First-principles data

LaPd2SbP (#67), Ag incorporated on the Pd sublattice (5-fold site), 1 out of 12 | HSE06 | density of states within about 0.4 eV of the Fermi level 0.293 states/eV per atom
HfZrCS (#187), N incorporated on the C sublattice, 1 out of 8 | r²SCAN+SOC | density of states within about 0.4 eV of the Fermi level 0.239 states/eV per atom
TaPd (#129), Pb incorporated on the Ta sublattice, 1 out of 16 | r2SCAN | density of states within about 0.4 eV of the Fermi level 0.485 states/eV per atom
WS3 (#191) | r2SCAN | density of states within about 0.4 eV of the Fermi level 0.463 states/eV per atom
Pd3In (#221), Re incorporated on the Pd sublattice, 1 out of 24 | HISS | density of states within about 0.4 eV of the Fermi level 0.359 states/eV per atom
Pt3Cu5 (#166) | r²SCAN+D3(BJ) | density of states within about 0.4 eV of the Fermi level 0.479 states/eV per atom
ZnCu2Ag12 (#71) | r²SCAN+rVV10 | density of states within about 0.4 eV of the Fermi level 0.266 states/eV per atom
Be12Au (#139), Cd incorporated on the Au sublattice, 1 out of 4 | AM05 | density of states within about 0.4 eV of the Fermi level 0.255 states/eV per atom
Y2PtCu4Ga3 (P-4m2), neutral Pt-on-Ga antisite (5-fold site), 30-atom cell | optB88-vdW | density of states within about 0.4 eV of the Fermi level 0.515 states/eV per atom
Hf3Rh4In (#166), neutral Hf vacancy (8-fold site), 32-atom supercell | HSE06 | density of states within about 0.4 eV of the Fermi level 0.548 states/eV per atom
HfZr2TiN4 (#119), neutral N vacancy (next to 2 Hf, 1 Ti and 3 Zr), 32-atom supercell | LDA | density of states within about 0.4 eV of the Fermi level 0.381 states/eV per atom
B2 PdIn, Ca incorporated on the In sublattice, 1 out of 16 | r2SCAN | density of states within about 0.4 eV of the Fermi level 0.334 states/eV per atom
Mn2Ag2AlS6 (#12) | HSEsol | density of states within about 0.4 eV of the Fermi level 0.144 states/eV per atom | spin polarisation near the Fermi level 99.62 % | largest spin moment on one atom 3.518 μB
LaZn4Ga2 (#10) | r²SCAN+D3(BJ)-ATM | density of states within about 0.4 eV of the Fermi level 0.294 states/eV per atom
YAu2GaAl (#129), neutral Au vacancy (4-fold site), 30-atom supercell | r²SCAN+SOC | density of states within about 0.4 eV of the Fermi level 0.444 states/eV per atom
MnIr8 (#139) | r2SCAN | density of states within about 0.4 eV of the Fermi level 0.801 states/eV per atom | spin polarisation near the Fermi level 6.11 % | largest spin moment on one atom 3.150 μB
Nb5Si2P (Fmmm), Ge substituting for Si, 1 in 8 | AM05 | density of states within about 0.4 eV of the Fermi level 0.527 states/eV per atom
Zr6FeAl2 (#189), neutral Fe-on-Zr antisite (13-fold site), 27-atom supercell | HSE06 | density of states within about 0.4 eV of the Fermi level 0.721 states/eV per atom | spin polarisation near the Fermi level -7.46 % | net spin moment of the cell 4.356 μB | largest spin moment on one atom 3.403 μB
TaMoRuCo5 (#38) | PBEsol | density of states within about 0.4 eV of the Fermi level 0.969 states/eV per atom
Rh2NiGa3 (#123), Zn incorporated on the Ga sublattice (14-fold site), 1 out of 12 | vdW-DF2 | density of states within about 0.4 eV of the Fermi level 0.443 states/eV per atom
HfZr5In6 (#71), Ta incorporated on the Zr sublattice (site 3 of 3), 1 out of 15 | r2SCAN | density of states within about 0.4 eV of the Fermi level 0.578 states/eV per atom
Ba2In3Ga4Sn (#21), Li incorporated on the Ga sublattice (site 2 of 3), 1 out of 12 | PBEsol | density of states within about 0.4 eV of the Fermi level 0.325 states/eV per atom
ScCo2Sn (#123) | r2SCAN | density of states within about 0.4 eV of the Fermi level 0.326 states/eV per atom | spin polarisation near the Fermi level 26.03 % | shear modulus (Hill average) 78.91 GPa | Young's modulus (Hill average) 198.2 GPa | elastic constant C11 244.6 GPa | elastic constant C12 79.14 GPa
CuSnSb (P3m1), neutral Sn vacancy, 27-atom cell | optB88-vdW | density of states within about 0.4 eV of the Fermi level 0.387 states/eV per atom